Simulation summary

rVV10 predicts that OsNBr (P$\bar{6}$m2) has a calculated density of 10.24 g/cm3, a ⟨d$_{NN}$⟩ of 2.415 Å, an a-axis lattice constant of 2.973 Å, a c-axis length of 12.04 Å and a mean radius of the first coordination shell around the osmium site of 2.601 Å.
PET-OMat-S (machine-learned potential) predicts that Li$_2$Co$_3$NbO$_8$ (P6$_3$mc) (uniaxial strain ε = +1.2% along [11$\bar{2}$0]) has a mean atomic volume of 9.7 A^3/atom.